DFT results

We ran GFN1-xTB (tight binding) on ZrS2 [Pca21, no. 29] and found that its volume is 20 Å³/atom.

We ran LDA on ScSb3STe5 [R3m] and found that its volume is 29 Å³/atom.